Calculated properties

Calculations on an unsupported 0.65-nm-thick nanosheet with (0001) faces, made of Os (#194) (slab of 3 atomic layers, ordered H adlayer (7.7 atoms/nm²) on the top surface, 300 K, transport along [11-20]) with RPBE on rescaled r2SCAN geometries (remark: not checked against measurements) yield a Sharvin conductance per width G_Sh/W at a Fermi-level offset of -0.2 eV of 8.76 G₀/nm, a Sharvin conductance per width G_Sh/W at a Fermi-level offset of -0.1 eV of 9.51 G₀/nm, a Sharvin conductance per width G_Sh/W at a Fermi-level offset of +0.1 eV of 10.5 G₀/nm and a Sharvin conductance per width G_Sh/W at a Fermi-level offset of +0.2 eV of 10.9 G₀/nm.

With r2SCAN on HSE06 geometries, we obtain for a H–Ca defect pair (Hᵢ–Ca(Ga)) in wurtzite GaN (#186) (charge +1, spin 1/2, about C1 symmetry, nucleus: H with 1 N at 1.02 Å, part of the defect, 4.76 Å from the atom with the most spin) an isotropic component of the ¹H hyperfine tensor of 0.12 MHz, a ¹H dipolar hyperfine coupling T (A∥ = a_iso + 2T) of 0.47 MHz and a site spin magnetisation (Voronoi-cell integration) of 0.000 electrons.

Calculations on an N atom (in C4H12N2Sn; bonded to 2 C and Sn) of the adsorbed product of the step O-H* + O-Sn(NMe2)3* → (O)2Sn(NMe2)2* + HNMe2 (earlier: Sn(NMe2)4 binds at O-H and loses NMe2 as HNMe2) on (-111)-oriented monoclinic HfO₂ after surface hydroxylation (2.3 × 10¹⁴ terminal and 2.3 × 10¹⁴ bridging OH groups/cm²) (adsorbed at an areal density of 0.76/nm²) with HSE06 ΔSCF on r2SCAN+rVV10 geometries (remark: not checked against measurements; the product may have lower forms) yield a N 1s BE shift vs. N bonded to 2 C and Sn in Sn(NMe2)4(g) of 0.22 eV.

Calculations on the reaction Mo(Cp)* → Mo(cyclo[CCHCHCHCH])* + H* on Mo/Si-terminated tetragonal MoSi2(110) with rev-vdW-DF2 yield a C-H bond length in the transition state (breaking bond) of 1.69 Å, a modulus of the imaginary harmonic frequency of the transition structure on a rigid slab of 853 cm⁻¹, a net Bader charge of the adsorbate at the transition state of -0.34 e and a ΔZPE‡ (forward) of -0.16 eV.

With a mean-field microkinetic model on optB88-vdW//rev-vdW-DF2 (worse than guessing on published processes), we obtain for thermal atomic layer deposition of Rh on Rh(100) using (MeCp)Rh(chd) followed by H₂O (doses: 10 Pa for 2 s then 100 Pa for 10 s, with 5 s purges, chd: 1,3-cyclohexadiene) (remark: this model missed its lab check; the model has no sink for the precursor's carbon, so any that stays limits growth; no sign that the precursor is stable; saturation is unsure, as dense layers rebuild the surface) a top of the ALD temperature window over a 50 to 400 °C sweep of 400 °C.

Calculations on an O atom (neighbours In at 2.08 Å (which has 5 O), In at 2.11 Å (5 O), In at 2.27 Å (6 O), In at 2.27 Å (5 O)) in In-Zn-O in the amorphous phase (In:Zn at. ratio 5:1) (defect-free quenched configuration #2, spectral broadening 1 eV, measured ZnO peak used as the energy calibration standard) with r2SCAN with half a core hole (remark: such values missed their lab check; a learned potential made the glass) yield a leading-edge position of the O K-edge XAS at σ_abs = 0.25 Mb of 531.61 eV, a centre of gravity of the oxygen K-edge X-ray absorption spectrum over 528–548 eV of 538.44 eV, an O K-edge NEXAFS peak position (1st of 3) of 533.7 eV, a photon energy of O K-edge absorption peak 2 of 3 of 535.6 eV and an E_peak (O K-edge absorption, peak 3 of 3) of 537.7 eV.

Calculations on the gas-phase dissociation Sb(SiMe3)Cl2⁻ → SbCl2 + SiMe3⁻ with ωB97M-V//ωB97X-D3(BJ) (remark: not checked against measurements) yield a dissociation energy (T = 0 K) of 3.46 eV.

With r²SCAN, we obtain for a vacancy–Mg defect pair (V(O)–Mg(Si)) in α-quartz SiO₂ (#154) (spin magnetic moments of 1 and 0 μB in charge states +1 and 0, respectively) an offset ΔQ of the potential energy curve minima for charge states +1 and 0 of 1.83 amu^½ Å and a max. atomic displacement, +1/0 of 0.21 Å.

Calculations on a free-standing 0.8 nm thick (100) film of AuAl2 (Fm-3m) (5 atomic layers, both faces Al-terminated, 300 K, current along [001]) with PBEsol on rescaled r2SCAN geometries (remark: not checked against measurements) yield a Sharvin conductance per unit width of 10.3 G₀/nm, a specific ballistic conductance G_b/A of 0.993 ×10¹⁵ S/m², a ballistic G/A as a fraction of the bulk value of 1.34 and a conductivity relative to bulk at the same constant relaxation time of 0.937.

Calculations on a vacancy–C defect pair (V(Ga)–C(As)) in ZB GaAs (spin magnetic moments of 2 and 1 μB in charge states -2 and -3, respectively) with HSE (remark: the pair isn't bound at some charges; such values missed their lab check) yield an emission FWHM at 0 K for electron capture in charge state -2 of 0.15 eV and a FWHM at 0 K of the luminescence from hole capture by a centre of charge -3 of 0.08 eV.

Calculations on a Si vacancy with added H near the interface of nitrided SiO2 on 4H-SiC(11-20) (d = 2.2 Å into 4H-SiC from interface 1) with HISS (remark: one site in one model; a metastable level in HSE06; the passivant doesn't stay bonded at the defect; the defect moves or rebonds away from this site; includes a wider rearrangement of the stack; its depth differs with its charge; the same calculation in HSE06 missed its lab check) yield a defect level (+2/+1) above E_V of 4H-SiC of 1.38 eV.

With HSE06 on r2SCAN geometries, we obtain for a Ga atom (with a share of the trapped electrons; neighbours O at 1.87, 1.90 and 1.97 Å; nearest metal Ga at 2.49 Å; 1.63 Å from the defect) at an O vacancy (charge 0; the missing O was bonded to 2 Ga; nearest metals Ga at 1.4 Å, Ga at 1.6 Å, Ga at 2.7 Å, Ga at 3.6 Å and Ga at 3.6 Å) in a-Ga₂O₃ (remark: such values missed their lab check; a learned potential made the glass; the sign means little, as η is near 1) a NQCC C_Q for Ga-71 of 27.8 MHz and a quadrupole asymmetry parameter η of 0.99.

With r2SCAN+rVV10 on rev-vdW-DF2 geometries, we obtain for an ordered monolayer of the phosphonic acid C6H7O3P (R-PO(OH)2 → RPO3H* + H*, R = phenyl, H* on a surface anion) on bare tetragonal SrTiO3(001), TiO2-ended (remark: not checked against measurements; a small difference, which magnifies errors; at one density or more, not every molecule is bonded to the surface; at one density or more, protons moved, so the layer isn't quite the equation's product) an incremental reaction energy per added molecule (3.30 → 4.95 nm⁻², negative if exothermic) of -1.5 eV.

Calculations on a vanadium-on-Si substitution in zinc-blende Si₀.₅Ge₀.₅ (an ordered alloy, charge -1, spin 1, about Td symmetry, nucleus: Ge with 4 Si at 2.39 to 2.40 Å, 6.06 Å from the atom with the most spin, mean of 12 alike) with r2SCAN on HSE06 geometries yield a site spin magnetisation (Voronoi-cell integration) of -0.004 electrons.

Calculations on a N-on-Se substitution (N(Se)) in zinc-blende ZnSe (#216) (defect charge -1, concentration 1e20 cm⁻³, carrier-phonon scattering not included) with r2SCAN + T-matrix and Boltzmann transport (remark: this method missed its lab check on dopants that give free carriers; the defect's scattering is probably a little low) yield a lattice thermal conductivity at 300 K with a boundary scattering length of 20 nm of 3.47 W/(m·K), a lattice thermal conductivity at 300 K with a boundary scattering length of 100 nm of 6.65 W/(m·K) and a lattice thermal conductivity at 300 K with a boundary scattering length of 1000 nm of 11.2 W/(m·K).

Calculations on an additional O atom in a-W₃₉Si₂₃N₃₈ (single-cell result, most stable binding site, local environment Si 1.69, Si 1.74, W 2.17 Å, without zero-point energy) with RPBE on rescaled r2SCAN geometries (remark: not checked against measurements; a learned potential made the glass) yield a solution energy per atom at the most stable site relative to triplet O₂ gas of -3.71 eV.

Calculations on SrZrO₃ (perovskite, 8 f.u.) with Sc-for-Zr substitution (×1) and interstitial H (×1) (lowest in energy of the arrangements tried, cell shape and volume relaxed, space group P1) with GGA-PBEsol (remark: not checked against measurements) yield a lowest optical phonon frequency at q = 0 (41-atom cell, no non-analytic correction) of 71 cm⁻¹ and a frequency of the highest zone-center optical mode (41 atoms per cell, no LO/TO splitting) of 3107 cm⁻¹.

With r²SCAN, we obtain for the bcc W Σ3 (111)[1-10] symmetric tilt GB with Ti at the boundary (substitutional solute on the W site, 2.87 atoms nm⁻²) (remark: the solute's site lies off the boundary plane) a minimum Ti-W internuclear distance of 2.88 Å, a Bader charge of the Ti solute of 1.37 e and a normal expansion relative to the clean grain boundary of 0.01 Å.

With r²SCAN, we obtain for an O atom (bonded to 4 In; to 3 In without the defect; 3.99 Å from the defect) at interstitial H (charge -1; as a hydroxyl; nearest metals In at 2.5 Å, In at 2.6 Å, In at 2.8 Å, In at 3.0 Å and In at 3.3 Å) in amorphous In-Ga oxide (In:Ga = 3:1) (remark: such values missed their lab check; a learned potential made the glass; it may ionize in a larger cell; metals trap two of the electrons, and in HSE06 such forms are almost never as stable as charge +1) a ¹⁷O quadrupolar coupling constant C_Q of -2.49 MHz and a quadrupole asymmetry parameter η of 0.60.

With r2SCAN+rVV10, we obtain for the reaction Si-Si + H2S → Si-SH + H-Si of one molecule with one Si-Si bond in hydrogenated amorphous SiC with 42 atomic percent hydrogen (simulated as Si₄₀C₄₄H₆₀) (at one 2.31 Å bond picked as typical, with the attacked Si bonded to 1 H, 2 C and 1 Si, and the leaving Si to 2 C and 2 Si at angles of 103°, 113° and 114° to the bond, with the molecule beside it, before it reacts) (remark: the glass is a bond-switching model) a d(Si_attacked–Si_leaving) of 2.31 Å, a Si(attacked)–S(molecule) distance of 3.65 Å, a distance between the attacking molecule's sulfur and the transferring hydrogen of 1.34 Å and a d(Si_leaving–H_transferred) of 3.92 Å.

With r2SCAN+rVV10, we obtain for PbTiO₃ (perovskite) ((111) film, ε_∥ = 0% (biaxial), Cm, pc axes a ≤ b ≤ c) (remark: not checked against measurements) a mean Ti polar displacement along the a axis of 0.019 Å, a b component of the average Ti polar displacement of 0.019 Å and an avg. Ti polar shift ∥ c of 0.270 Å.

Calculations on the rock-salt phase of AlN containing 12.5 at.% Ca (cation basis) with a compensating N-site vacancy fraction of 4.17% (cell and ions relaxed to zero stress, single Al₄₂Ca₆N₄₆ SQS cell) with r2SCAN+rVV10 (remark: not checked against measurements) yield a unit-cell parameter a of 4.167 Å.

Calculations on Sn on P's site in zinc-blende AlP (F-43m) (charge +1, 2 unpaired electrons, no free-carrier scattering, 1e20 defects/cm³) with r2SCAN + T-matrix and Boltzmann transport (remark: this method missed its lab check on dopants that give free carriers; leaves out scattering by the defect's spin or reorientation; rough, as its electronic state depends on the k-points) yield a ⟨τ_ph-def⁻¹⟩ at 1 THz (mass difference only) of 0.42 ns⁻¹, a ⟨τ_ph-def⁻¹⟩ at 1.5 THz (mass difference only) of 3.0 ns⁻¹, a ⟨τ_ph-def⁻¹⟩ at 2 THz (mass difference only) of 17 ns⁻¹, a ⟨τ_ph-def⁻¹⟩ at 3 THz (mass difference only) of 220 ns⁻¹, a ⟨τ_ph-def⁻¹⟩ at 4 THz (mass difference only) of 76 ns⁻¹ and a ⟨τ_ph-def⁻¹⟩ at 6 THz (mass difference only) of 51 ns⁻¹.

Calculations on B on N's site in BN (F-43m) (net spin 1 μB at charge -1 and 0 μB at charge -2) with DD-r2SCAN (remark: such barriers missed their lab check, and real ones can be far lower) yield a classical electron trapping barrier from configuration-coordinate potential energy curves, defect charge -1 before capture of 0.76 eV and a ΔE_b for e⁻ capture (Marcus), initial charge state -1 of 0.76 eV.